Calculated properties

rVV10 run on WMo₃S₈ (P6̄m2), point defect Bi(S) (site 1 of 4), 1/24 substitution finished: lattice parameter a = 3.220 Å, unit-cell parameter c = 25.35 Å, mean distance between the dopant and its 3 nearest neighbours = 2.948 Å, ΔV_atom/V_atom = 2.292 %
HSE06@PBE run on MgZnO₂ (P3m1), neutral point defect Mg(Zn) (site 2 of 2), 32 atoms/cell finished: calculated largest energy gap near the Fermi level = 3.523 eV, calculated electronic gap between occupied and empty levels = 3.523 eV; vs experiment: Mg0.5Zn0.5O (alloy): band gap = 4.5 eV (film)
PBEsol run on YLiSi (101̄0) (P6̄2m), 18.0 Å slab finished: workfunction = 2.98 eV
PBEsol run on InGa₅P₃Sb₂As (Pm) (remark: doubtful: the gap is so narrow that the bands may be inverted) finished: hole conductivity effective mass (directional harmonic mean) = 0.068 m0
PBEsol run on Hf₂ZrTiN₄ (Pmmm), point defect C(N) (next to 4 Hf and 2 Ti), dopant: C, 25% finished: lattice parameter a = 3.185 Å, unit-cell parameter b = 4.445 Å, unit-cell parameter c = 6.341 Å, mean distance between the dopant and its 6 nearest neighbours = 2.219 Å, ΔV_atom/V_atom = 2.049 %
WC run on Al₂PSb (112̄0) (R3m), 8.2 Å slab (remark: doubtful: it includes the strain energy of another functional's geometry) finished: surface energy per unit area = 0.61 J/m^2
r2SCAN run on Ru₄CoNiAl₆ (010) (Cmmm), 6.2 Å slab finished: DOS near E_F (about ±0.2 eV) = 0.532 states/eV per atom, spin polarization ratio near the Fermi energy = -10.90 %, largest single-site spin moment (m_max) = 1.085 Bohr magnetons
PBEsol run on Pb5SeTe4 (I4/mmm), (110) surface, 12.8 Å film finished: average nearest-neighbor distance = 3.029 Å, geometric slab thickness excluding atomic radii = 9.765 Å, shortest interatomic distance d_min = 2.843 Å
MACE-MPA-0 (machine-learned potential) run on Cd₂Zn₄S₃Se₃ (Cm) finished: formation energy = -0.70 eV/atom
RPBE run on AuZn (101̄0) (P6₃/mmc), 6.8 Å slab (remark: doubtful: it includes the strain energy of another functional's geometry) finished: surface energy per unit area = 0.49 J/m^2
PBEsol run on NiAs-type CrTe (P63/mmc), (11-20) surface, 4.0 Å film (remark: doubtful) finished: DOS near E_F (about ±0.4 eV) = 0.814 states/eV per atom, spin polarization ratio near the Fermi energy = 60.90 %
HSEsol run on In2TeS (Pmn21), (100) surface, 6.4 Å film finished: IP = 5.82 eV